At the PBEsol+DMFT level, trigonal Nb$_3$Si$_5$C$_8$ (P3m1) shows a largest screened d-shell local moment in the paramagnetic phase of 0.107 μ_B, a largest equal-time local magnetic moment of any d shell of 1.632 μ_B and a quasiparticle mass enhancement of 1.067.